First-principles data

Formula & Space group & System & Functional & Remark & Result \\
\hline
Mg5 cluster on Mo(110) & - & most stable structure located, not reacted with the substrate & RPBE & the same calculation in r2SCAN+rVV10 missed its lab check & per-atom dissociation energy of the supported cluster into isolated adatoms 0.12 eV; excess energy per atom relative to the bulk metal -0.48 eV; E$_b$/n relative to isolated gas-phase atoms (positive = bound) 1.81 eV; fragmentation energy, N → 3 + 2 atoms, both fragments adsorbed 0.25 eV \\
R3m InGaZnO$_4$ with La substituted for 6.25% of the Ga atoms (7.7×10²⁰ cm⁻³) & - & crystalline, separate Ga and Zn layers, periodic dopants (q = 0), undoped r2SCAN cell, w/o SOC & LAK on r²SCAN geometries & the same calculation in HSE06 missed its lab check & calculated bandgap shift upon doping, measured between the host-like band edges 0.083 eV \\
Si$_{40}$C$_{44}$H$_{60}$ model of a-SiC:H at 42 at% H & - & one Xe atom, at one cell's bottleneck, in a ring of 9 Si and 9 C atoms, centred 1.31 Å from the nearest atom of the undisturbed glass, closest contact Xe to H 2.27 Å & transition-state theory on r²SCAN+rVV10 & not checked against measurements; the glass is a bond-switching model; uncertain by an order of magnitude or more; a real film may be far more permeable & common logarithm of that cell's permeation coefficient in mol/(m s Pa) for a dilute gas at 25 °C -77.0; common logarithm of that cell's permeation coefficient in mol/(m s Pa) for a dilute gas at 200 °C -53.9; common logarithm of that cell's permeation coefficient in mol/(m s Pa) for a dilute gas at 400 °C -42.2 \\
aqueous cleavage of the In-O bond of In(OH)2(H2O)-OGa(OH)2(H2O) (a cluster model of an oxide of In, Ga, Zn or Sn, such as IGZO or ITO) by oxalic acid & - & 3 additional explicit water molecules, 1 M etchant, pathway in which the metal first binds the incoming group & ωB97M-V/SMD//B3LYP-D4 & this method missed its lab check; the metal has fewer neighbors than in many solids, so may react far more easily than its film; the metal may hold too few waters; ωB97M-V's barriers on metals are below measured ones; forms with a further bridge, which can be much lower, were left out & ΔE‡_elec(gas) contribution to ΔG‡ (25 °C) 75.9 kJ mol⁻¹; implicit solvation contribution to the free energy barrier at 25 °C -18.7 kJ mol⁻¹; ZPE contribution to ΔG‡ at 25 °C -1.2 kJ mol⁻¹; ΔG‡ − ΔH‡ at 25 °C (entropic term, −TΔS‡) 7.6 kJ mol⁻¹ \\
α-cristobalite SiO$_2$(101) surface with 4.9 single silanol groups per nm² & - & O atom (in C3H9O2Si; bonded to C and Si; accepting an H bond from O; one of 2 alike) of the adsorbed product of the step O-H* + SiMe(OMe)3 → O-SiMe(OMe)2* + MeOH, surface concentration Γ = 0.61 nm⁻² & r²SCAN ΔSCF on r²SCAN+rVV10 geometries & its lab check passed, but had no case like this; the product may have lower forms & O 1s core ionization energy (relative to the vacuum level of the surface with no adsorbate, calibrated using one experimental peak) 538.45 eV; O 1s chemical shift referenced to the substrate's own O 1s line 0.48 eV; initial-state contribution to the O 1s core-level shift relative to the substrate peak 0.40 eV; final-state contribution to the O 1s core-level shift relative to the substrate peak 0.08 eV \\
interstitial V in amorphous W$_2$C & - & relaxation started from the biggest holes in the network, averaged over sites & DFT (r2SCAN) & a learned potential made the glass & Bader partial charge of vanadium at rest, not at the saddle point 1.03 e; Bader volume of V at rest 9.1 Å³; on-site magnetic moment of vanadium in its relaxed configuration 0.2 μ_B; nearest-neighbor distance of V in the relaxed structure 2.06 Å \\
gas-phase proton-transfer reaction SiH$_2$FN(CH$_3$)$_2$ + HF → SiHF$_2$N(CH$_3$)$_2$ + H$_2$ & - & - & r²SCAN-D4//ωB97X-D3(BJ) & the same calculation in ωB97M-V missed its lab check on activation energies & enthalpy of the singlet transition state relative to the separated reactants at 298 K 77.7 kJ mol⁻¹ \\
bare CoSi$_2$(111) slab whose topmost trilayer is Si–Co–Si & - & surface Si atom (bonded to 3 Co and 3 Si, and to W of the adsorbate; level with the adsorbate-free surface's top heavy atom) beside reacted WCl6 (split into Cl5W (on Co and Si) and Cl (on Si)), surface concentration Γ = 0.91 nm⁻² & PBEsol ΔSCF on r²SCAN+rVV10 geometries & its lab check passed, but had no case like this; other products may be lower & Si 2p3/2 core-level binding energy (CLBE, Fermi-level reference, aligned to one measured peak) 98.97 eV; Si 2p3/2 chemical shift referenced to the substrate's own Si 2p3/2 line -0.60 eV \\
CuI* → Cu* + I* on θ-CuAl$_2$(001) terminated by Al, C$_2$H$_5$-precovered at 6.2 per nm² & - & 1.46 nm² surface supercell & harmonic transition-state theory on optB88-vdW//rev-vdW-DF2 & the same calculation in rev-vdW-DF2 missed its lab check on clean surfaces' barriers; the surface itself rearranges; the layer rearranges into a higher form than its reference, and a lower one may exist; the layer has a lower arrangement that the search missed; the barrier may be too high, as the path starts above the reactants' lowest state; the saddle has no imaginary mode on a rigid slab & log10(k$_1$/s⁻¹), forward step, T = 200 °C 4.9; log10(k$_1$/s⁻¹), forward step, T = 300 °C 6.2; log10(k$_1$/s⁻¹), forward step, T = 400 °C 7.0 \\
SiH2Cl2 adsorbed on Si-terminated TaSi2(10-12) precovered with 15.7 F per nm² & - & 1.53 nm² cell & rev-vdW-DF2 & the surface itself rearranges; the layer rearranges into a lower form than its reference; it may split as it lands; the search may have missed a lower arrangement of the layer; may include a further rebuilding of the surface & longest intra-adsorbate Cl-Si bond length 2.06 Å; longest intra-adsorbate Si-H bond length 1.49 Å \\
monoclinic zirconium dioxide & - & barium incorporated on the zirconium sublattice, M$_{tot}$ = 1 μ_B at q = -1, M$_{tot}$ = 0 μ_B at q = -2 & DD-r²SCAN & one charge is never the lowest (negative U) & ε(-/2-) − E$_v$ 1.88 eV; E$_c$ − ε(-/2-) 4.13 eV \\
C vacancy with 4 N in place of 4 Si beside it near the interface of SiO2 on the polar faces of 4H-SiC & - & interface 1 (SiO$_2$ on the silicon face, (0001), of 4H-SiC), 3.8 Å into the 4H-SiC & HISS & one site in one model; includes a wider rearrangement of the stack; its rebonding leaves an atom further out short of a bond; the same calculation in HSE06 missed its lab check & ε(+4/+3) − E$_{VBM}$, 4H-SiC 0.20 eV \\
glassy MgSiO$_3$ & - & one Kr atom, lowest-energy site in one cell, centered 2.69 Å from the nearest atom of the pristine glass, shortest contact Kr–O 2.85 Å & r²SCAN on r²SCAN+rVV10 geometries & not checked against measurements; a learned potential made the glass; bonds of the glass change; counted from a lower form of the glass & incorporation energy relative to the isolated gas species (negative if bound) 0.34 eV \\
AlSb (F-43m) at a substitutional S doping level of 5.4×10²⁰ cm⁻³ (Sb-site dopant fraction x = 3.12%) & - & periodically repeated neutral impurity, at the pure host's r2SCAN+rVV10 lattice constants, SOC not included & TASK on r²SCAN geometries & not checked against measurements & calculated E$_g$ (undoped host) 2.083 eV \\
Ge4Se3S & P-1 & interstitial Pt, an ordered alloy & r²SCAN+rVV10 with HSE06 band edges & a lower state may be missing; spin-orbit coupling matters here, and is left out; less sure for a partly filled d or f shell; a charge may not be stable & ε(2+/0) − E$_v$ 0.18 eV; E$_c$ − ε(2+/0) 1.27 eV \\
reaction SiH3CH3* → CH3* + SiH3* on Ni/Si-terminated NiSi(111) precovered with 1.9 Me-amd per nm² & - & 1.54 nm² cell, Me-amd: N,N'-dimethylacetamidinate & harmonic transition-state theory on optB88-vdW//rev-vdW-DF2 & the same calculation in rev-vdW-DF2 missed its lab check on clean surfaces' barriers; the barrier may be too high, as the path starts above the reactants' lowest state; the layer rearranges into a higher form than its reference, and a lower one may exist; the search may have missed a lower arrangement of the layer; only an estimate, as no saddle converged & log10(k$_1$/s⁻¹), forward step, T = 200 °C -8.8; log10(k$_1$/s⁻¹), forward step, T = 300 °C -5.3; log10(k$_1$/s⁻¹), forward step, T = 400 °C -2.9; log10 of the reactive sticking coefficient at 300 °C, neglecting site blocking by the layer -16.3 \\
Ru2Al3 & I4/mmm & K migration by the vacancy mechanism, on Ru's site, paired with a vacancy of Ru & optB86b-vdW on r²SCAN geometries & not checked against measurements; activation energies built on it missed their lab check & migration energy in the (001) plane 4.09 eV; upper bound on the barrier to 3D long-range migration, E$_m$ 7.99 eV; highest saddle-point energy for solute jumps, relative to the most stable solute–vacancy pair 4.09 eV \\
a-In-Zn-O (cation ratio In:Zn = 2:1) & - & Zn atom (bonded to 4 O; 2.68 Å from the defect) at interstitial H (charge -1; as a hydroxyl; nearest metals Zn at 2.2 Å, In at 2.3 Å, In at 2.4 Å, In at 2.6 Å and Zn at 2.7 Å) & DFT (r2SCAN) & not checked against measurements; a learned potential made the glass; it may ionize in a larger cell; metals trap two of the electrons, and in HSE06 such forms are almost never as stable as charge +1; includes a lasting rearrangement of the glass; without the cell's charged background, about 0.2 eV higher per unit of positive charge; with the core hole its sign may differ & Zn 1s XPS binding energy shift (initial-state approximation) referenced to the mean of all Zn sites in the defect-free film 0.38 eV; defect-induced initial-state shift in the Zn 1s binding energy of the same atom 0.07 eV \\
a-Ga-Zn-O (cation ratio Ga:Zn = 2:1) & - & Ga atom (bonded to 4 O at 1.80 to 1.93 Å), non-defective cell, melt-quench realization 7 & DFT (r2SCAN) & such values missed their lab check; a learned potential made the glass & nuclear quadrupole coupling constant C_Q of ⁷¹Ga -17.4 MHz; electric-field-gradient (EFG) asymmetry η 0.54 \\
interstitial Rh in amorphous MgAl$_2$O$_4$ & - & electron chemical potential at midgap & DD-PBE0 on r²SCAN geometries & not checked against measurements; a learned potential made the glass & q of the most stable charge state 1 e \\
interstitial Au in amorphous SiO$_2$ & - & electron chemical potential at midgap & DFT (r2SCAN) & not checked against measurements; a learned potential made the glass & q of the most stable charge state 1 e \\
amorphous phase of In-Ga-Zn-O with 4:1:1 cation stoichiometry & - & In atom (bonded to 6 O at 2.07 to 2.36 Å), non-defective cell, melt-quench realization 6 & HSE06 on r²SCAN geometries & such values missed their lab check, which had only other elements; a learned potential made the glass; the sign means little, as η is near 1 & quadrupole coupling constant C_Q of ¹¹⁵In -151 MHz \\
As-substituted 2H-MoTe$_2$ (P63/mmc, 6.25% of the Te sublattice, 1.6×10²¹ dopants/cm³) & - & neutral dopants periodically arranged in the layered bulk, cell fixed to the undoped r2SCAN+rVV10 one, spin-orbit interaction omitted & LAK on r²SCAN+rVV10 geometries & not checked against measurements; its carriers are neither clearly free nor bound; the valence band edge is ill-defined & valence band edge shift due to doping (lowest split component) -0.386 eV; lowest-sublevel spectral weight of the split valence band edge E$_v$ 34 %; valence band edge shift due to doping (second split component from the bottom) 0.440 eV; VBM spectral weight (second split component from the bottom) 61 % \\
quartz-type germania & - & potassium incorporated on the germanium sublattice & DFT (r2SCAN) & this charge state isn't settled & distance between K and its nearest neighbor O in the +3 charge state 2.57 Å; distance of the K atom from the lattice site, charge +3 1.61 Å; distance between K and its nearest neighbor O in the +2 charge state 2.48 Å; distance of the K atom from the lattice site, charge +2 1.73 Å; distance between K and its nearest neighbor O in the 0 charge state 2.58 Å; distance of the K atom from the lattice site, charge 0 1.21 Å \\